Calculated properties

When a W atom (bonded to O and 4 Cl, and to O of the surface) of intact adsorbed WOCl4 on Ir(111) surface with a 1/4 ML (2×2) oxygen overlayer in fcc hollow sites (coverage 0.98 per nm²) is calculated with RPBE ΔSCF on r2SCAN+rVV10 geometries (remark: not checked against measurements; partly dissociated, with a bond stretched by over 18%; at best metastable, as a reacted form is lower; a bond of the surface opens; less sure for a transition metal in a compound), the vacuum-referenced W 4f7/2 BE shift (WF of the adsorbate-free surface added) from W coordinated to O and 4 Cl in WOCl4 vapor is -3.58 eV.